DFT results

Task: estimate the PBEsol on HSE06 geometries result for a complex of an oxygen atom occupying a nitrogen lattice site and a carbon atom occupying a nitrogen lattice site in wurtzite aluminum nitride (-1 charge state, S = 1/2, symmetry close to Cs) (remark: this charge is never the stable one).
Answer: combined contribution of all aluminum atoms to the net spin magnetisation 0.58 electrons, combined contribution of all carbon atoms to the net spin magnetisation 0.01 electrons, combined contribution of all nitrogen atoms to the net spin magnetisation 0.32 electrons and combined contribution of all oxygen atoms to the net spin magnetisation 0.10 electrons

Q: What does r2SCAN on HSE06 geometries give for Ca on Al's site next to Ge on Al's site in alpha-Al2O3 (R-3c) (charge +2, spin 1, about C1 symmetry)?
A: The combined contribution of all aluminum atoms to the net spin magnetisation is -0.03 electrons, the combined contribution of all calcium atoms to the net spin magnetisation is 0.03 electrons, the combined contribution of all germanium atoms to the net spin magnetisation is 0.00 electrons and the combined contribution of all oxygen atoms to the net spin magnetisation is 2.00 electrons.